Calculated properties

Task: estimate the optPBE-vdW result for MnCo2Sn [Fm-3m].
Answer: density of states N(E) averaged over approximately E_F ± 0.4 eV 0.451 states/eV per atom, near-E_F spin polarization 49.26 % and maximum site-projected spin moment 3.155 μB
In experiments on MnCo2Sn (Fm-3m), the ordered moment is 4 μB (L2_1, for Mn).

Q: What does r2SCAN+D3(BJ) give for a (110) slab of Y6AsN2S2 [C2/m] (film 10.6 angstroms in thickness)?
A: The density of states N(E) averaged over approximately E_F ± 0.2 eV is 0.435 states/eV per atom.

Q: What does r²SCAN give for a (100) slab of AuCuCs2I6 [I4/mmm] (film 4.0 angstroms in thickness)?
A: The E_vac − E_CBM is 5.02 eV.

Q: What does PET-OMat-S (machine-learned potential) give for GaTi3N [P4/mbm]?
A: The minimum optical phonon frequency ω_min at the Γ point (imaginary modes negative) is 62.04 cm⁻¹.

Q: What does WC give for Fe2Co3 [R-3m]?
A: The density of states N(E) averaged over approximately E_F ± 0.2 eV is 0.854 states/eV per atom, the near-E_F spin polarization is -61.52 % and the maximum site-projected spin moment is 2.596 μB.

Q: What does HSE give for a neutral H interstitial in Be2La2O5 [C2/c] (36-atom cell, from the pure elements)?
A: The defect formation energy is 2.23 eV.

Q: What does r²SCAN give for NbMgCa4O6 [C2/m]?
A: The Mg–neighbour distance averaged over the 6 closest atoms is 2.230 Å and the Ca–neighbour distance averaged over the 6 closest atoms is 2.383 Å.

Task: estimate the DFT-LDA result for a Cu dopant on a Sn site (CuSn) in CdI2-type SnSe2 (substituted fraction x = 1/9) (remark: doubtful).
Answer: total magnetic moment per cell 0.127 μB and maximum site-projected spin moment 0.024 μB

Q: What does GGA-PBEsol give for an Au dopant on an Ag site (AuAg) (3-fold site) in Ag3SiF7 [Cm] (substituted fraction x = 1/9)?
A: The cell length a is 8.806 Å, the lattice parameter b is 7.038 Å, the lattice parameter c is 5.810 Å, the ⟨d_NN⟩ at the dopant site is 1.988 Å and the relative change in volume per atom is 2.492 %.

Task: estimate the N12 result for rhombohedral NdOF.
Answer: maximum site-projected spin moment 2.881 μB

Q: What does vdW-DF3-opt2 give for a neutral S vacancy (site 2 of 4) in Rb2AgPS4 [P-1] (32-atom cell, from the pure elements) (remark: doubtful: it includes the strain energy of another functional's geometry)?
A: The defect formation energy is 1.58 eV.

Task: estimate the GGA-PBEsol result for a (010) film of Cu5Rh (thickness: approx. 7 Å).
Answer: density of states N(E) averaged over approximately E_F ± 0.2 eV 0.573 states/eV per atom

Q: What does DFT-LDA give for a sheet of ordered GaTe0.375Se0.625 [Cm] (2-layer) (remark: doubtful)?
A: The E_vac − E_VBM is 5.52 eV.

Q: What does GGA-PBEsol give for the (100) surface of Zr3B4 [Immm] (8.0 Å film)?
A: The work function Φ is 3.49 eV.

Q: What does HSE give for KNa3Ag2SbBi [Pm]?
A: The computed VBM–CBM gap is 0.99 eV.

Task: estimate the GGA-PBEsol result for the (100) surface of ZrNi2Si2 [I4/mmm] (5.6 Å film).
Answer: density of states N(E) averaged over approximately E_F ± 0.2 eV 0.815 states/eV per atom

Task: estimate the HSE result for the (110) surface of HgSb2 [I41/amd] (4.1 Å film).
Answer: E_vac − E_VBM 4.49 eV

Task: estimate the HSE result for a neutral As-on-Te antisite (6-fold site) in a sheet of As2Te3 (35-atom cell).
Answer: computed largest gap near E_F 0.992 eV and computed HOMO-LUMO energy gap ΔE_HL 0.000 eV

Task: estimate the DFT-LDA result for BaPbCa2Te4 [P4/mmm] (remark: doubtful: it includes the strain energy of another functional's geometry).
Answer: alloy formation enthalpy from the P4/mmm parent compounds BaCaTe2 and PbCaTe2 20.85 meV atom⁻¹

Task: estimate the HSE result for the (010) surface of MgZn3S4 [Cm] (9.6 Å film).
Answer: E_vac − E_VBM 6.88 eV

Task: estimate the r²SCAN result for a Si dopant on a Ge site (SiGe) (8-fold site) in Sr5Ge3 [I4/mcm] (substituted fraction x = 1/12).
Answer: density of states N(E) averaged over approximately E_F ± 0.4 eV 0.422 states/eV per atom

Q: What does GAM give for a sheet of GaInSe3 [P21/m] (3-layer) (remark: doubtful)?
A: The E_vac − E_CBM is 4.18 eV.

Q: What does HSE give for Sn substituting for Al (6-fold site) in CaAl2SiO6 [Cc] (1 in 8)?
A: The cell length a is 9.779 Å, the lattice parameter b is 8.763 Å, the lattice parameter c is 5.366 Å, the avg. dopant–NN distance (6 neighbors) is 2.216 Å and the relative change in volume per atom is 4.586 %.

Q: What does DFT-LDA give for a (110) slab of L21 InAu2Y (film 9.7 angstroms in thickness)?
A: The density of states N(E) averaged over approximately E_F ± 0.2 eV is 0.592 states/eV per atom.

Task: estimate the GGA-PBEsol result for a K dopant on a Sr site (KSr) in melilite-type CuSr2Si2O7 (substituted fraction x = 1/8).
Answer: total magnetic moment per cell 5 μB and maximum site-projected spin moment 0.720 μB

Q: What does r²SCAN give for a (10-11) slab of W3V4Ti2 [P-3m1] (film 10.2 angstroms in thickness) (remark: doubtful)?
A: The density of states N(E) averaged over approximately E_F ± 0.2 eV is 0.997 states/eV per atom, the near-E_F spin polarization is 1.56 % and the maximum site-projected spin moment is 2.225 μB.

Q: What does r²SCAN give for a (100) slab of Pt3CaP [I4mm] (film 8.0 angstroms in thickness)?
A: The density of states N(E) averaged over approximately E_F ± 0.2 eV is 0.369 states/eV per atom.

Task: estimate the r²SCAN result for Ba4SnGeBi4 [Cm].
Answer: Ge–neighbour distance averaged over the 3 closest atoms 2.859 Å and Sn–neighbour distance averaged over the 3 closest atoms 2.975 Å

Task: estimate the r2SCAN+rVV10+SOC result for a (010) slab of IrCs3F6 [C2/m] (film 9.6 angstroms in thickness) (remark: doubtful: it includes the strain energy of another functional's geometry).
Answer: surface formation energy 0.41 J m-2

Q: What does BEEF-vdW give for a (10-10) slab of Al2Ga4Ag2Mg3 [P-3m1] (film 7.6 angstroms in thickness) (remark: doubtful: it includes the strain energy of another functional's geometry)?
A: The surface formation energy is 0.81 J m-2.

Task: estimate the HSE result for B3N2P [I-4m2].
Answer: effective mass of electrons 0.41 m0

Q: What does rev-vdW-DF2 give for Nb substituting for Hf (next to 2 S, 2 Se and 2 Te) in Hf2S2SeTe [Pm] (1 in 8) (remark: doubtful)?
A: The total magnetic moment per cell is 0.078 μB and the maximum site-projected spin moment is 0.028 μB.